LAK predicts that CdInSbSe (space group R3m) has a conduction-band effective mass of 0.06 m₀.
LDA predicts that Heusler MnCo2Si (space group Fm-3m, no. 225) has a density of electronic states g(E) within roughly 0.4 eV on either side of the Fermi level of 0.526 states/eV per atom, a spin polarisation near the Fermi level of 21.28 % and a max. atomic spin moment ms of 2.869 μ_B. Experimentally, MnCo2Si (Fm-3m) has an ordered moment of 3.6 μB (L21, for Mn).
SevenNet-0 (machine-learned potential) gives a neutral Zn vacancy in Y3Zn2Ga (space group P4/mmm) (24-atom cell, from the pure elements) an E_f of 1.17 eV.
rVV10 predicts that Co at the Cr position (Co_Cr) in barium chromium niobium oxide (Ba2CrNbO6) (space group Fm-3m, no. 225) (1 in 4) (remark: not the ground state) has a total magnetic moment per cell of 9.001 μ_B and a max. atomic spin moment ms of 2.578 μ_B.
r2SCAN+D3(BJ) gives the (100) surface of sodium indium sulfide (Na5InS4) (space group P21/m, no. 11) (13.4 Å film) a surface energy of 0.56 J/m².
r2SCAN predicts that the (10-10) surface of Au5Al intermetallic (space group P-62m, no. 189) (8.6 Å film) has a density of electronic states g(E) within roughly 0.2 eV on either side of the Fermi level of 0.304 states/eV per atom.
PBEsol predicts that neutral interstitial F (F_i) in calcium indium vanadium fluoride (CaInVF6) (space group P312, no. 149) (27-atom cell) has a total magnetic moment per cell of 5 μ_B and a max. atomic spin moment ms of 1.353 μ_B.
mTASK predicts that the (001) surface of SrPd4Si2 (space group P42/mnm) (9.4 Å film) has a workfunction of 3.08 eV.
PBEsol predicts that the (110) surface of BaHg2 intermetallic (space group Imma, no. 74) (10.8 Å film) has a surface energy of 0.61 J/m².
HSE06 gives Te at the Se position (Te_Se) in a sheet of hafnium selenide (HfSe2) (1 in 32) a calculated largest spacing between adjacent energy levels near the Fermi level of 1.315 eV and a calculated highest occupied to lowest unoccupied eigenvalue gap of 1.315 eV.
r2SCAN+D3(BJ) gives Te at the S position (Te_S) (site 7 of 8) in hafnium niobium tin sulfide (HfNbSn2S8) (space group P3m1, no. 156) (1 in 24) (remark: doubtful: the cells may differ in a second way, such as a distortion that only some of them made, so their differences needn't come from the stated change) a substitutional energy of 1.14 eV.
mBEEF predicts that Ta8Se3S (space group I4mm, no. 107) (remark: doubtful: it includes the strain energy of another functional's geometry) has a ΔE_mix vs. P4/nmm Ta2Se and P4/nmm Ta2S of -2.213 meV per atom.
PET-OMat-S (machine-learned potential) predicts that B substituting for C in SrCO3 (space group Imm2) (1 in 8) has a substitutional energy of -1.37 eV.
optPBE-vdW predicts that La4Zn3Ga (space group R-3m) has a density of electronic states g(E) within roughly 0.4 eV on either side of the Fermi level of 0.971 states/eV per atom.
r2SCAN gives a neutral Ni-on-Ru antisite in LaNiRuGe2 (space group I-4m2) (25-atom cell) a mean radial displacement of the defect's first coordination shell (positive outward) of -0.079 angstrom and a maximum displacement of a host atom from its unrelaxed position of 0.083 angstrom.
AM05 gives neutral interstitial Al (Al_i) in Ag5Al intermetallic (space group P4/mmm, no. 123) (24-atom cell) a density of electronic states g(E) within roughly 0.4 eV on either side of the Fermi level of 0.243 states/eV per atom.